Crystal, Space group, Theory, Result
TmAuSn, "F-43m, #216", r2SCAN, electron effective mass for density of states calculations 1.4 mₑ; CB effective density of states at 300 K 4.1e+19 per cm³; energy separation between the two lowest conduction bands 1.95 eV; hole mass 0.32 mₑ; hole DOS mass mdh 1.2 mₑ; valence band effective density of states Nv at 300 K 3.2e+19 per cm³
Rb3SmCl6, "P2_1/c, #14", r²SCAN+rVV10, electron effective mass for density of states calculations 6.4 mₑ; CB effective density of states at 300 K 4.1e+20 per cm³; energy separation between the two lowest conduction bands 0.00 eV; hole mass 12 mₑ; hole DOS mass mdh 14 mₑ; valence band effective density of states Nv at 300 K 1.4e+21 per cm³
Sr3Cr2HfO9, "C2, #5", r²SCAN+U, electron effective mass for density of states calculations 17 mₑ; CB effective density of states at 300 K 1.7e+21 per cm³; energy separation to the next conduction band of the same spin 0.01 eV; hole mass 4.5 mₑ; hole DOS mass mdh 8.6 mₑ; valence band effective density of states Nv at 300 K 6.4e+20 per cm³
BaTiSiO5, C2/c, r2SCAN, electron effective mass for density of states calculations 6.3 mₑ; CB effective density of states at 300 K 4e+20 per cm³; energy separation between the two lowest conduction bands 0.12 eV; hole mass 2.1 mₑ; hole DOS mass mdh 5.2 mₑ; valence band effective density of states Nv at 300 K 3e+20 per cm³
Rb2MnI2Cl4, "I4/mmm, #139", r²SCAN+U+rVV10, electron effective mass for density of states calculations 0.41 mₑ; CB effective density of states at 300 K 6.6e+18 per cm³; energy separation to the next conduction band of the same spin 0.23 eV; energy separation to the opposite-spin conduction band minimum 2.35 eV; hole mass 0.58 mₑ; hole DOS mass mdh 1.2 mₑ
CdRhPuO6, P-31c, r2SCAN, electron effective mass for density of states calculations 16 mₑ; CB effective density of states at 300 K 1.6e+21 per cm³; energy separation to the next conduction band of the same spin 0.03 eV; hole mass 3.0 mₑ; hole DOS mass mdh 5.3 mₑ; valence band effective density of states Nv at 300 K 3.1e+20 per cm³
RhSbS, P213, r2SCAN, electron effective mass for density of states calculations 6.6 mₑ; CB effective density of states at 300 K 4.2e+20 per cm³; energy separation between the two lowest conduction bands 0.00 eV; hole mass 0.47 mₑ; hole DOS mass mdh 2.4 mₑ; valence band effective density of states Nv at 300 K 9.5e+19 per cm³
KAg5F8, "P1, #1", r2SCAN, electron effective mass for density of states calculations 11 mₑ; CB effective density of states at 300 K 9e+20 per cm³; energy separation to the next conduction band of the same spin 0.06 eV; hole mass 3.6 mₑ; hole DOS mass mdh 4.8 mₑ; valence band effective density of states Nv at 300 K 2.7e+20 per cm³
CsRbCuF6, "C2, #5", r2SCAN, electron effective mass for density of states calculations 11 mₑ; CB effective density of states at 300 K 9e+20 per cm³; energy separation to the opposite-spin conduction band minimum 0.56 eV; hole mass 14 mₑ; hole DOS mass mdh 14 mₑ; valence band effective density of states Nv at 300 K 1.3e+21 per cm³
NaCo2Mo2O10H3, "C2/m, #12", r²SCAN+U, electron effective mass for density of states calculations 5.5 mₑ; CB effective density of states at 300 K 3.2e+20 per cm³; energy separation to the next conduction band of the same spin 0.00 eV; hole mass 6.3 mₑ; hole DOS mass mdh 5.9 mₑ; valence band effective density of states Nv at 300 K 3.6e+20 per cm³
C26H18Cl2N2Pd, "P-1, #2", r²SCAN+rVV10, electron effective mass for density of states calculations 2.8 mₑ; CB effective density of states at 300 K 1.2e+20 per cm³; energy separation between the two lowest conduction bands 0.30 eV; hole mass 2.7 mₑ; hole DOS mass mdh 2.9 mₑ; valence band effective density of states Nv at 300 K 1.3e+20 per cm³
beta-cadmium hydroxide, -, r²SCAN+rVV10, electron effective mass for density of states calculations 0.34 mₑ; CB effective density of states at 300 K 5e+18 per cm³; energy separation between the two lowest conduction bands 4.42 eV; hole mass 1.2 mₑ; hole DOS mass mdh 4.5 mₑ; valence band effective density of states Nv at 300 K 2.4e+20 per cm³
NaPbCuF6, "P312, #149", r2SCAN, electron effective mass for density of states calculations 8.0 mₑ; CB effective density of states at 300 K 5.7e+20 per cm³; energy separation to the next conduction band of the same spin 0.08 eV; hole mass 2.0 mₑ; hole DOS mass mdh 5.5 mₑ; valence band effective density of states Nv at 300 K 3.2e+20 per cm³
K2(N3)Cl, "P4/mbm, #127", r2SCAN, electron effective mass for density of states calculations 0.97 mₑ; CB effective density of states at 300 K 2.4e+19 per cm³; energy separation between the two lowest conduction bands 0.33 eV; hole mass 1.9 mₑ; hole DOS mass mdh 3.7 mₑ; valence band effective density of states Nv at 300 K 1.8e+20 per cm³
Rb2Pu2ZrTe6, "C2/m, #12", r²SCAN+rVV10, electron effective mass for density of states calculations 15 mₑ; CB effective density of states at 300 K 1.5e+21 per cm³; energy separation to the next conduction band of the same spin 0.00 eV; hole mass 0.58 mₑ; hole DOS mass mdh 1.0 mₑ; valence band effective density of states Nv at 300 K 2.6e+19 per cm³
diboron tetrachloride (B2Cl4), "Pbca, #61", r²SCAN+rVV10, electron effective mass for density of states calculations 1.8 mₑ; CB effective density of states at 300 K 6.2e+19 per cm³; energy separation between the two lowest conduction bands 0.00 eV; hole mass 4.5 mₑ; hole DOS mass mdh 3.9 mₑ; valence band effective density of states Nv at 300 K 1.9e+20 per cm³